Compound & System & Theory & Remark & Result \\
\hline
slab of hexagonal wurtzite AlN(0001) in contact on both sides with the (0001) surface of short-circuited ruthenium electrodes & 8 cation planes thick, hcp Ru strained to fit the film, abrupt single-domain model, with 2/3 N added for each outermost cation at its top interface, polarized toward the top interface, planes counted from the interface that the polarization points away from & r2SCAN+rVV10 & not checked against measurements & out-of-plane polar offset Δz(cation–anion) at cation plane 7 0.59 angstrom; out-of-plane polar offset Δz(cation–anion) at cation plane 8 0.59 angstrom \\
shorted MIM structure with cobalt-terminated CoAl(001) plates and a (001)-oriented P4mm PbZr0.5Ti0.5O3 insulator & 16 cation planes thick, ending in (Zr,Ti)O2 below and PbO above, ordered alloy, CsCl-type CoAl strained to fit the film, abrupt single-domain model, polarized toward the top interface, planes counted from the interface that the polarization points away from & r2SCAN+rVV10 & not checked against measurements & out-of-plane polar offset Δz(cation–anion) at cation plane 7 0.33 angstrom; out-of-plane polar offset Δz(cation–anion) at cation plane 8 0.44 angstrom; out-of-plane polar offset Δz(cation–anion) at cation plane 9 0.33 angstrom; out-of-plane polar offset Δz(cation–anion) at cation plane 10 0.44 angstrom; out-of-plane polar offset Δz(cation–anion) at cation plane 11 0.33 angstrom; out-of-plane polar offset Δz(cation–anion) at cation plane 12 0.43 angstrom \\
shorted capacitor of wurtzite Al0.67Sc0.33N (0001) on Pt(111) and under Zr-ended ZrN(111) & 8 cation planes thick, ordered alloy with zigzag chains of the rarer cation, fcc Pt and rock-salt ZrN strained to fit the film, abrupt single-domain model, polarized away from the top interface, planes counted from the interface that the polarization points away from & r2SCAN+rVV10 & not checked against measurements & out-of-plane polar offset Δz(cation–anion) at cation plane 7 0.54 angstrom; out-of-plane polar offset Δz(cation–anion) at cation plane 8 0.59 angstrom \\